hydroxylated (1̄11) surface of monoclinic HfO₂ with 2.3 terminal OH/nm² and 2.3 bridging OH/nm², band of the Hf-O stretch of O bonded to two Hf and Ru (mixed with the antisymmetric Hf-O stretch of O bonded to three Hf and Ru; Ru-O stretch of O bonded to two Hf and Ru; the higher in wavenumber of 2 such; one mode per cell) at the reacting site after the step O-H* + RuCp2 → O-Ru(C5H5)* + CpH, 1.3 nm² cell by PBEsol (remark: the product may have lower forms) -> average length of the stretching bonds 2.045 Å
amorphous InGaZnO4 with 6.9 OH per nm², band of the symmetric Al-C stretch of CH3 bonded to Al (mixed with the rock of CH3 bonded to Al; one mode per cell) at the reacting site before the step O-H* + O-AlMe2* → (O)2AlMe* + CH4 (earlier: AlMe3 monomer binds at O-H and loses Me as CH4), 1.2 nm² cell by rev-vdW-DF2 (remark: one small patch, and a learned potential made the glass) -> average length of the stretching bonds 1.977 Å
α-cristobalite SiO2(101) with 4.9 single silanols per nm², band of the Si-O stretch of OH bonded to Si (mixed with the bend of OH bonded to Si; motion of the slab's own bonds; the lower in wavenumber of 2 such; 2 modes per cell) at the reacting site after the step O-H* + MoOCl4 → O-MoOCl3* + HCl, 1.6 nm² cell by rev-vdW-DF2 (remark: the product may have lower forms) -> average length of the stretching bonds 1.645 Å
clean Mo(110), band of the symmetric Mo-C stretch of CH3 bonded to three Mo (one mode per cell) at the reacting site after the step AlMe3 → AlMe2* + Me*, 1.1 nm² cell by rev-vdW-DF2 (remark: the product may have lower forms) -> average length of the stretching bonds 2.342 Å
otherwise H-covered Si(110), band of the symmetric Sn-Cl stretch of Cl bonded to Sn (mixed with the motion of the slab's own bonds; 2 modes per cell) at the reacting site after the step SnCl4(g) → SnCl3* + Cl* (at two bonded surface atoms (bare Si and bare Si)), 1.3 nm² cell by r²SCAN+rVV10 (remark: the product may have lower forms) -> average length of the stretching bonds 2.344 Å, Cartesian interatomic force constant along the bond 11.5 eV/Å²
(101̄0) surface of β-Si₃N₄ bearing 4.5 NH₂ and 4.5 NH per square nanometer, band of the N-H stretch of NH bonded to two Si (2 modes per cell) at the reacting site after the step N-H* + HfCl4 → N-HfCl3* + HCl, 1.3 nm² cell by PBEsol (remark: the product may have lower forms) -> average length of the stretching bonds 1.022 Å
clean Rh(111), band of the C-C stretch of CH bonded to two C and Co (mixed with the bend of CH bonded to two C and Co; the higher in wavenumber of 2 such; 2 modes per cell) at the reacting site after the step CoCp(CO)2 → Co(C5H5)(CO)* + CO*, 1.0 nm² cell by r²SCAN+rVV10 (remark: the product may have lower forms) -> average length of the stretching bonds 1.426 Å, Cartesian interatomic force constant along the bond 27.7 eV/Å², weight of the assigned motion in the band 77 %
bixbyite In₂O₃(111) hydroxylated to 3.4 bridging OH groups per nm², band of the antisymmetric Hf-Cl stretch of Cl bonded to Hf (mixed with the antisymmetric In-O stretch of OH bonded to three In; the lower in wavenumber of 2 such; one mode per cell) at the reacting site after the step O-H* + HfCl4 → O-HfCl3* + HCl, 1.8 nm² cell by r²SCAN+rVV10 (remark: the product may have lower forms) -> average length of the stretching bonds 2.426 Å, Cartesian interatomic force constant along the bond 8.0 eV/Å²